Compound; Space group; Functional; Result
Sc₈AsTe₄Se₃; R3̄m, no. 166; r²SCAN; "5s orbital population per Te atom (occupied states) 1.7; E_F-referenced center of mass of the occupied Te 5s partial DOS -12.51 eV; 5p orbital population per Te atom (occupied states) 4.7; E_F-referenced center of mass of the occupied Te 5p partial DOS -4.10 eV; 4p orbital population per Se atom (occupied states) 4.7; E_F-referenced center of mass of the occupied Se 4p partial DOS -5.37 eV"
C₆H₁₀Cl₆N₄Sn; P2₁/c, no. 14; r²SCAN+rVV10; "5s orbital population per Sn atom (occupied states) 1.1; Sn 5s-band center vs. VBM (occupied states) -7.99 eV; 5p orbital population per Sn atom (occupied states) 1.1; Sn 5p-band center vs. VBM (occupied states) -3.25 eV; 2p orbital population per C atom (occupied states) 2.7; C 2p-band center vs. VBM (occupied states) -4.91 eV"
RbCaICl2; P4/mmm; r²SCAN+rVV10; "4p orbital population per Rb atom (occupied states) 6.0; Rb 4p-band center vs. VBM (occupied states) -9.43 eV; 5p orbital population per I atom (occupied states) 5.7; I 5p-band center vs. VBM (occupied states) -0.67 eV; 3p orbital population per Cl atom (occupied states) 5.8; Cl 3p-band center vs. VBM (occupied states) -1.40 eV"
Cu₂TiGa; Fm3̄m, no. 225; r²SCAN; "3d orbital population per Cu atom (occupied states) 9.7; E_F-referenced center of mass of the occupied Cu 3d partial DOS -4.02 eV; 3d orbital population per Ti atom (occupied states) 3.1; E_F-referenced center of mass of the occupied Ti 3d partial DOS -2.40 eV; 4s orbital population per Ga atom (occupied states) 1.2; E_F-referenced center of mass of the occupied Ga 4s partial DOS -7.85 eV"
C14H19NO5S; P21; r²SCAN+rVV10; "2p orbital population per C atom (occupied states) 2.8; C 2p-band center vs. VBM (occupied states) -4.38 eV; 1s orbital population per H atom (occupied states) 0.7; H 1s-band center vs. VBM (occupied states) -4.72 eV; 2p orbital population per O atom (occupied states) 4.6; O 2p-band center vs. VBM (occupied states) -3.91 eV"
V₄W₂Al₃C₃; C2/c, no. 15; r²SCAN; "2p orbital population per C atom (occupied states) 3.2; E_F-referenced center of mass of the occupied C 2p partial DOS -5.35 eV"
C₆H₄N₃Cl; P1̄, no. 2; r²SCAN+rVV10; "3p orbital population per Cl atom (occupied states) 5.0; Cl 3p-band center vs. VBM (occupied states) -3.93 eV"
La₃AlVS₇; P6₃, no. 173; r²SCAN; "5d orbital population per La atom (occupied states) 1.7; 4f orbital population per La atom (occupied states) 0.2; La 4f-band center vs. VBM (occupied states) -2.50 eV; 3p orbital population per Al atom (occupied states) 1.6; 3d orbital population per V atom (occupied states) 3.8; V 3d-band center vs. VBM (occupied states) -1.29 eV"
Li₄GaIrO₆; C2, no. 5; r²SCAN; "2p orbital population per O atom (occupied states) 5.1; O 2p-band center vs. VBM (occupied states) -3.69 eV"
CsYCdTe₃; Cmcm, no. 63; r²SCAN+rVV10; "5p orbital population per Cs atom (occupied states) 6.0; Cs 5p-band center vs. VBM (occupied states) -8.51 eV; 4d orbital population per Y atom (occupied states) 1.9; 4d orbital population per Cd atom (occupied states) 10; Cd 4d-band center vs. VBM (occupied states) -8.52 eV; 5s orbital population per Te atom (occupied states) 1.8"
Pb₂V₂O₅(SeO₃)₂; P1̄, no. 2; r²SCAN; "4p orbital population per Se atom (occupied states) 2.1; Se 4p-band center vs. VBM (occupied states) -4.82 eV; 2p orbital population per O atom (occupied states) 4.8; O 2p-band center vs. VBM (occupied states) -2.67 eV"
La2Ni3AuAs4; P-4m2; r²SCAN; "5d orbital population per La atom (occupied states) 2.2; 4f orbital population per La atom (occupied states) 0.2; E_F-referenced center of mass of the occupied La 4f partial DOS -2.02 eV; 3d orbital population per Ni atom (occupied states) 8.9; E_F-referenced center of mass of the occupied Ni 3d partial DOS -2.04 eV; 5d orbital population per Au atom (occupied states) 9.5"
Zr₈Co₂IrCu; C222, no. 21; r²SCAN; "3d orbital population per Cu atom (occupied states) 9.6; E_F-referenced center of mass of the occupied Cu 3d partial DOS -3.82 eV"
LaCu6Al5; Fddd; r²SCAN; "3p orbital population per Al atom (occupied states) 2.5; E_F-referenced center of mass of the occupied Al 3p partial DOS -3.67 eV"
Ba₂GaAlTe₅; Cmc2₁, no. 36; r²SCAN+rVV10; "5p orbital population per Ba atom (occupied states) 6.0; Ba 5p-band center vs. VBM (occupied states) -13.13 eV; 4s orbital population per Ga atom (occupied states) 1.2; Ga 4s-band center vs. VBM (occupied states) -6.82 eV; 4p orbital population per Ga atom (occupied states) 1.9; 3p orbital population per Al atom (occupied states) 1.8"
Ti6FeIr; I4/mmm; r²SCAN; "3d orbital population per Ti atom (occupied states) 2.9; E_F-referenced center of mass of the occupied Ti 3d partial DOS -1.41 eV; 3d orbital population per Fe atom (occupied states) 6.9; E_F-referenced center of mass of the occupied Fe 3d partial DOS -1.76 eV; 5d orbital population per Ir atom (occupied states) 8.0; E_F-referenced center of mass of the occupied Ir 5d partial DOS -3.81 eV"
Tl₃(SeO₄)F; P4̄3m, no. 215; r²SCAN; "2p orbital population per O atom (occupied states) 4.8; O 2p-band center vs. VBM (occupied states) -2.81 eV; 2p orbital population per F atom (occupied states) 5.6; F 2p-band center vs. VBM (occupied states) -2.01 eV"
Li2NiMn2O6; Cmce; r²SCAN+U; "3d orbital population per Ni atom (occupied states) 8.2; Ni 3d-band center vs. VBM (occupied states) -2.44 eV; 3d orbital population per Mn atom (occupied states) 4.8; Mn 3d-band center vs. VBM (occupied states) -4.15 eV; 2p orbital population per O atom (occupied states) 5.0; O 2p-band center vs. VBM (occupied states) -3.14 eV"
RuSn₆Bi₂; P6̄2m, no. 189; r²SCAN+rVV10; "4d orbital population per Ru atom (occupied states) 7.6; E_F-referenced center of mass of the occupied Ru 4d partial DOS -2.25 eV; 5s orbital population per Sn atom (occupied states) 1.6; E_F-referenced center of mass of the occupied Sn 5s partial DOS -6.67 eV; 5p orbital population per Sn atom (occupied states) 2.3; E_F-referenced center of mass of the occupied Sn 5p partial DOS -3.24 eV"
Mg₂Rh₃In₂; R3̄m, no. 166; r²SCAN; "4d orbital population per Rh atom (occupied states) 8.7; E_F-referenced center of mass of the occupied Rh 4d partial DOS -2.08 eV; 5s orbital population per In atom (occupied states) 1.2; E_F-referenced center of mass of the occupied In 5s partial DOS -6.13 eV; 5p orbital population per In atom (occupied states) 2.2; E_F-referenced center of mass of the occupied In 5p partial DOS -3.20 eV"
iron monoaluminide; Imma, no. 74; r²SCAN; "3d orbital population per Fe atom (occupied states) 6.9; E_F-referenced center of mass of the occupied Fe 3d partial DOS -2.57 eV; 3p orbital population per Al atom (occupied states) 2.5; E_F-referenced center of mass of the occupied Al 3p partial DOS -4.12 eV"
KYbPS4; Pnma; r²SCAN+rVV10; "3p orbital population per S atom (occupied states) 4.6; S 3p-band center vs. VBM (occupied states) -4.72 eV"
LaAsSe; P2₁/m, no. 11; r²SCAN+rVV10; "4p orbital population per Se atom (occupied states) 4.6; E_F-referenced center of mass of the occupied Se 4p partial DOS -2.32 eV"
SrRh₆SiSb₃; P6̄m2, no. 187; r²SCAN; "4d orbital population per Rh atom (occupied states) 8.5; E_F-referenced center of mass of the occupied Rh 4d partial DOS -2.75 eV; 3p orbital population per Si atom (occupied states) 2.6; E_F-referenced center of mass of the occupied Si 3p partial DOS -4.56 eV; 5s orbital population per Sb atom (occupied states) 1.5; E_F-referenced center of mass of the occupied Sb 5s partial DOS -10.47 eV"